crystal; symmetry; system; measured; method; remark; result
ZrRuN2; R-3m; -; -; GW (G₀W₀@PBE); -; calculated smallest direct gap 1.254 eV
trigonal InGa2Sb3; P3m1, no. 156; -; -; PET-OMat-S (machine-learned potential); -; "shear modulus (Hill average) 22.44 GPa; Young's modulus (Hill average) 56.71 GPa; elastic constant C11 71.30 GPa; elastic constant C12 28.63 GPa; elastic constant C13 18.10 GPa; elastic constant C33 87.71 GPa"
monoclinic LiNi3AlO5; C2/m, no. 12; -; -; DFT (r2SCAN); -; largest spin moment on one atom 1.660 μB
Ag2Se; Fm-3m; +2.4% biaxial strain in the (001) plane, other dimensions held; -; PET-OMAD-S (machine-learned potential); -; lowest optical phonon at the zone centre (negative if imaginary) 43.93 cm⁻¹
rhombohedral Cd4HgTe5; R3m, no. 160; -; -; AM05; doubtful: it includes the strain energy of another functional's geometry; energy of formation -0.4 eV per atom
trigonal In3P2As; P3m1, no. 156; -; -; revPBE+D3(BJ); -; energy of formation -0.1 eV per atom
orthorhombic TiMo; Pmm2, no. 25; -; -; revPBE; -; density of states within about 0.2 eV of the Fermi level 1.107 states/eV per atom
monoclinic SnSi3O8; C2/m, no. 12; C2/m order; -; DFT (r2SCAN); -; "density 5.190 g/cm³; mean distance to the nearest neighbour 1.800 Å; lattice constant a 8.613 Å; lattice constant b 5.654 Å; lattice constant c 9.583 Å; β of the conventional cell 114.8 °"
TaWS2Se2; P-6m2; -; -; DFT (r2SCAN); doubtful: it includes the strain energy of another functional's geometry; energy of formation -0.9 eV per atom
trigonal Ti3Nb3Al2C4; P-3m1, no. 164; -; -; rev-vdW-DF2; -; energy of formation -0.8 eV per atom
tetragonal SnGeTe2; P4/mmm, no. 123; +1% biaxial strain in the (001) plane; -; AM05; -; calculated band gap 0.0 eV
B1 PbSe; -; -; bulk modulus = 50 GPa; optB88-vdW; -; bulk modulus 53 GPa
α-LiFeO2-type LiInO2; -; +1% uniaxial strain along [001]; -; DFT (PBEsol); -; "energy relative to the unstrained cell 0.198 meV/atom; uniaxial stress, positive in tension 0.542 GPa"
monoclinic Fe3P2O10; C2/m, no. 12; -; -; DFT (PBE); -; "density of states within about 0.4 eV of the Fermi level 0.324 states/eV per atom; spin polarisation near the Fermi level -30.16 %; largest spin moment on one atom 3.861 μB"
rhombohedral CaSrNF; R3m, no. 160; +1% biaxial strain in the (0001) plane; -; DFT (PBE); -; calculated band gap 1.9 eV
cubic AuIn2; Fm-3m, no. 225; -; -; DFT (PBEsol); -; bulk modulus 71 GPa